InGaZnO₄ in the amorphous state, Zn atom (bonded to 4 O; 3.00 Å from the defect) at an O vacancy holding one H (charge +1; as H on metal; the missing O was bonded to 3 In and 1 Zn; nearest metals Zn at 2.1 Å, In at 2.1 Å, In at 2.6 Å, In at 2.8 Å and Ga at 3.0 Å)
functional: DFT (r2SCAN)
remark: not checked against measurements; a learned potential made the glass; the structure isn't a minimum in HSE06; without the cell's charged background, about 0.2 eV higher per unit of positive charge; with the core hole its sign may differ
initial-state Zn 1s core-level shift (CLS) from the mean Zn binding energy in the defect-free film: 0.42 eV
defect-induced initial-state shift in the Zn 1s binding energy of the same atom: 0.03 eV